Calculated properties

When Ag₇AuSn (#44) is calculated with PBEsol+D3(BJ) (remark: doubtful: it includes the strain energy of another functional's geometry), the ΔE_mix vs. I4/mmm Au₈Sn and I4/mmm Ag₈Sn is -18.30 meV/atom.